| compound | space group | case | functional | ionization potential [eV] | experiment |
|---|---|---|---|---|---|
| AlBN₂ | Cm | (010) slab, 4.0 Å thin film | HSE06@PBE | 5.68 | - |
| BN | P6̄m2 | isolated sheet, 3-layer stack | rev-vdW-DF2 | 5.95 | - |
| Ba₂S₃ | I4₁md | (110) slab, 6.2 Å thin film | HSE | 4.55 | - |
| α-Sn | - | (111) slab, 3.8 Å layer with hydrogen surface passivation | GGA-PBE | 4.74 | - |
| LiBC₅ | Amm2 | (010) slab, 11.5 Å thin film | GGA-PBE | 5.22 | - |
| α-cristobalite SiO2 | P41212 | (001) surface, 5.3 Å film | LDA | 7.95 | SiO2 (amorphous): ionisation energy = 9.4 eV |
| HfGeO₄ | I4̄m2 | (100) slab, 3.9 Å thin film | HSE06@PBE | 9.12 | - |
| MoTe2 | - | W substituting for Mo in a sheet, 1 in 12 | GGA-PBEsol | 4.93 | - |